DFT results

Formula; Case; Functional; Remark; Result
reaction Ti(N(CH3)2)4* + H* → Ti(N(CH3)2)3* + HN(CH3)2* on Si-terminated C54-TiSi2(111); -; harmonic transition-state theory on rev-vdW-DF2; "this method missed its lab check on barriers; a lower path, on which other bonds change too, may exist; the barrier may be far too high, as the path may not begin at the reactant's lowest pose; only an estimate, as no saddle converged"; "log10 of the forward rate constant in s⁻¹ at 200 °C, per site at unit coverages 2.2; log10 of the forward rate constant in s⁻¹ at 300 °C, per site at unit coverages 4.5; log10 of the forward rate constant in s⁻¹ at 400 °C, per site at unit coverages 6.1; log10 of the reverse rate coefficient in s⁻¹ per surface site at 300 °C, for unit coverages of the reacting species 3.1"
the reaction CO2* → CO* + O* on Al/Ni-terminated NiAl(110); -; harmonic transition-state theory on RPBE//rev-vdW-DF2; the reactant is unbound in this method, so this means little; "log₁₀ of the forward rate constant k_f (s⁻¹) at 200 °C 7.5; log₁₀ of the forward rate constant k_f (s⁻¹) at 300 °C 8.6; log₁₀ of the forward rate constant k_f (s⁻¹) at 400 °C 9.3"
reaction MoH2Cp2* → MoHCp2* + H* on Mo(110) precovered with 4.6 H per nm²; 1.75 nm² cell; harmonic transition-state theory on optB88-vdW//rev-vdW-DF2; "the same calculation in rev-vdW-DF2 missed its lab check on clean surfaces' barriers; may be too fast, as any rise to the separated fragments isn't counted"; "log₁₀ of the forward rate constant k_f (s⁻¹) at 200 °C 10.5; log₁₀ of the forward rate constant k_f (s⁻¹) at 300 °C 11.0; log₁₀ of the forward rate constant k_f (s⁻¹) at 400 °C 11.4; log10(reaction probability per collision from the gas) at 300 °C, site blocking by the layer ignored 0.0"
reaction Ru(acac)2(CO)2* → Ru(CH3C(O)CHC(CH2)O)(acac)(CO)2* + H* on Ru(0001) precovered with 12.6 Si per nm²; 1.59 nm² cell, acac: acetylacetonate; harmonic transition-state theory on RPBE//rev-vdW-DF2; "the surface itself rearranges; an adsorbed state may be short-lived; the layer has a lower arrangement that the search missed; the barrier may be far too high, as the path may not begin at the reactant's lowest pose; the layer rearranges into a lower form than its reference; the search may have missed a lower arrangement of the layer; only an estimate, as no saddle converged; may be too fast, as any rise to the separated fragments isn't counted; the reactant is unbound in this method, so this means little"; "log₁₀ of the forward rate constant k_f (s⁻¹) at 200 °C -7.0; log₁₀ of the forward rate constant k_f (s⁻¹) at 300 °C -4.0; log₁₀ of the forward rate constant k_f (s⁻¹) at 400 °C -1.9"
the reaction CN* → C* + N* on Rh(111); -; harmonic transition-state theory on RPBE//rev-vdW-DF2; -; "log₁₀ of the forward rate constant k_f (s⁻¹) at 200 °C -3.2; log₁₀ of the forward rate constant k_f (s⁻¹) at 300 °C -0.5; log₁₀ of the forward rate constant k_f (s⁻¹) at 400 °C 1.4; log10 of the reverse rate coefficient in s⁻¹ per surface site at 300 °C, for unit coverages of the reacting species -2.2"
SiClF3* → SiF3* + Cl* on the Si-terminated TaSi2(10-12) surface; -; harmonic transition-state theory on r2SCAN+rVV10//rev-vdW-DF2; the same calculation in rev-vdW-DF2 missed its lab check on barriers; "log₁₀ of the forward rate constant k_f (s⁻¹) at 200 °C 6.2; log₁₀ of the forward rate constant k_f (s⁻¹) at 300 °C 7.2; log₁₀ of the forward rate constant k_f (s⁻¹) at 400 °C 7.9; log10 of the reverse rate coefficient in s⁻¹ per surface site at 300 °C, for unit coverages of the reacting species -0.2; log10 of the fraction of gas-phase collisions with the surface that lead to reaction at 300 °C -6.1"
H2(ads) → 2 H(ads) on Ir(111) with 23.3 preadsorbed B atoms per nm²; 1.03 nm² cell; harmonic transition-state theory on rev-vdW-DF2; "this method missed its lab check on clean surfaces' barriers; the search may have missed a lower arrangement of the layer"; "log₁₀ of the forward rate constant k_f (s⁻¹) at 200 °C 6.9; log₁₀ of the forward rate constant k_f (s⁻¹) at 300 °C 7.5; log₁₀ of the forward rate constant k_f (s⁻¹) at 400 °C 7.9; log10 of the reverse rate coefficient in s⁻¹ per surface site at 300 °C, for unit coverages of the reacting species -0.4; log10 of the fraction of gas-phase collisions with the surface that lead to reaction at 300 °C -3.9"
reaction Ta(N(CH3)2)3(NH)* + H* → Ta(N(CH3)2)2(NH)* + HN(CH3)2* on N-terminated ε-TaN(10-11); -; harmonic transition-state theory on RPBE//rev-vdW-DF2; "the saddle is only one stage's, and another may be higher; a much lower path may exist; DFT didn't follow the whole path"; "log10 of the forward rate constant in s⁻¹ at 200 °C, per site at unit coverages -8.5; log10 of the forward rate constant in s⁻¹ at 300 °C, per site at unit coverages -4.8; log10 of the forward rate constant in s⁻¹ at 400 °C, per site at unit coverages -2.1; log10 of the reverse rate coefficient in s⁻¹ per surface site at 300 °C, for unit coverages of the reacting species -8.0"
decomposition of adsorbed cyclic CH(SiH2)CHCHCHCH to adsorbed cyclopentadienyl and adsorbed SiH2 on the silicon-terminated (011) surface of RhSi in the MnP structure (axes ordered b < a < c); -; harmonic transition-state theory on rev-vdW-DF2; this method missed its lab check on barriers; "log₁₀ of the forward rate constant k_f (s⁻¹) at 200 °C 5.9; log₁₀ of the forward rate constant k_f (s⁻¹) at 300 °C 7.4; log₁₀ of the forward rate constant k_f (s⁻¹) at 400 °C 8.4; log10 of the reverse rate coefficient in s⁻¹ per surface site at 300 °C, for unit coverages of the reacting species 10.7"
scission of AlH(CH3)F* into Al(CH3)F* and H* on γ-TiAl(110) terminated by Al; -; harmonic transition-state theory on rev-vdW-DF2; this method missed its lab check on barriers; "log₁₀ of the forward rate constant k_f (s⁻¹) at 200 °C 12.7; log₁₀ of the forward rate constant k_f (s⁻¹) at 300 °C 12.7; log₁₀ of the forward rate constant k_f (s⁻¹) at 400 °C 12.7; log10 of the reverse rate coefficient in s⁻¹ per surface site at 300 °C, for unit coverages of the reacting species 8.5; log10 of the fraction of gas-phase collisions with the surface that lead to reaction at 300 °C 0.0"
the reaction MoF6* + H* → MoF5* + HF* on Si-terminated tetragonal MoSi2(112) precovered with 7.3 H per nm²; 1.24 nm² cell; harmonic transition-state theory on RPBE//rev-vdW-DF2; "the surface itself rearranges; the layer rearranges into a higher form than its reference, and a lower one may exist; a ligand has nearly left the adsorbed molecule; a lower path, on which other bonds change too, may exist; may be too fast, as any rise to the separated fragments isn't counted"; "log10 of the forward rate constant in s⁻¹ at 200 °C, per site at unit coverages -6.7; log10 of the forward rate constant in s⁻¹ at 300 °C, per site at unit coverages -3.1; log10 of the forward rate constant in s⁻¹ at 400 °C, per site at unit coverages -0.6"